DFT results

1. the reaction NiCp(NO)* → Ni(NO)* + (Cp)* on Ni/Si-terminated NiSi(111) precovered with 2.6 Si per nm², 1.16 nm² cell: harmonic transition-state theory on rev-vdW-DF2 (remark: this method missed its lab check on clean surfaces' barriers; the path may rise further; only an estimate, as no saddle converged; may be too fast, as any rise to the separated fragments isn't counted) log10 of the reaction probability per collision from the gas (300 °C) 0.0
2. reaction Ti(N(CH3)2)3(Cp)* → Ti(cyclo[CCHCHCHCH])(N(CH3)2)3* + H* on Si/Ti-terminated C54-TiSi2(131) (axes a < b < c): harmonic transition-state theory on RPBE//rev-vdW-DF2 (remark: the barrier may be too low, as DFT didn't follow the whole path) log10 of the reaction probability per collision from the gas (300 °C) -11.3
3. Rh(hfac)(CO)2* → Rh(CF3C(O)CC(CF3)O)(CO)2* + H* step on a rhodium(111) surface precovered with 10.2 silicon atoms per nm², 1.57 nm² cell, hfac: hexafluoroacetylacetonate: harmonic transition-state theory on rev-vdW-DF2 (remark: this method missed its lab check on clean surfaces' barriers; the barrier may be too high, as the path starts above the reactants' lowest state; the surface itself rearranges; may be too fast, as any rise to the separated fragments isn't counted) log10 of the reaction probability per collision from the gas (300 °C) 0.0
4. the reaction Cu(hfac)(cod)* → Cu(cyclo[CCH2CH2CHCHCH2CH2CH])(hfac)* + H* on Al-terminated θ-CuAl2(001) precovered with 3.8 C2H5 per nm², 1.83 nm² cell, cod: 1,5-cyclooctadiene, hfac: hexafluoroacetylacetonate: harmonic transition-state theory on optB88-vdW//rev-vdW-DF2 (remark: the same calculation in rev-vdW-DF2 missed its lab check on clean surfaces' barriers; the barrier may be too high, as the path starts above the reactants' lowest state; the surface itself rearranges; the layer rearranges into a higher form than its reference, and a lower one may exist; may be too fast, as any rise to the separated fragments isn't counted) log10 of the reaction probability per collision from the gas (300 °C, if the layer doesn't block it) 0.0
5. the reaction Ru(EtCp)2* → Ru(cyclo[C(CH2CH3)CCHCHCH])(EtCp)* + H* on Ru(10-15) precovered with 1.2 (EtCp) per nm², 1.69 nm² cell: harmonic transition-state theory on optB88-vdW//rev-vdW-DF2 (remark: the same calculation in rev-vdW-DF2 missed its lab check on clean surfaces' barriers; may be too fast, as any rise to the separated fragments isn't counted) log10 of the reaction probability per collision from the gas (300 °C, if the layer doesn't block it) 0.0
6. reaction MoH2(EtCp)2* → MoH2(cyclo[C(CH2CH2)CHCHCHCH])(EtCp)* + H* on Mo(110) precovered with 9.1 O per nm², in-plane cell area 1.75 nm²: harmonic transition-state theory on RPBE//rev-vdW-DF2 (remark: may be too fast, as any rise to the separated fragments isn't counted) log10 of the reaction probability per collision from the gas (300 °C, if the layer doesn't block it) -13.4
7. reaction HCOOH* → HCO* + OH* on Ir(111) precovered with 1.9 (MeCp) per nm², in-plane cell area 1.61 nm²: harmonic transition-state theory on RPBE//rev-vdW-DF2 (remark: any barrier to entering the layer is left out) log10 of the reaction probability per collision from the gas (300 °C, if the layer doesn't block it) -12.5
8. Si2H6* → SiH3SiH2* + H* over RuSi(110) in the CsCl structure type, Ru/Si-terminated, carrying 6.2 CO/nm², in-plane cell area 0.97 nm²: harmonic transition-state theory on optB88-vdW//rev-vdW-DF2 (remark: the same calculation in rev-vdW-DF2 missed its lab check on clean surfaces' barriers; the saddle has no imaginary mode on a rigid slab; any barrier to entering the layer is left out) log10 of the reaction probability per collision from the gas (300 °C, if the layer doesn't block it) -1.4